Calculated properties

formula; space group; system; theory; μ_Na in the PAW sphere at defect charge state q = -2 [Bohr magnetons]
Si2CN4; Aea2; Na on Si's site; r²SCAN; 0.00